Computed values

amorphous InGaZnO4 with a low mass density of 5.24 g cm⁻³, O atom (bonded to 3 In and 1 Ga at 2.06 to 2.30 Å), defect-free, quenched sample 5; r2SCAN meta-GGA (remark: such values missed their lab check; a learned potential made the glass); ¹⁷O QCC (C_Q): 2.53 MHz; EFG asymmetry parameter η: 0.39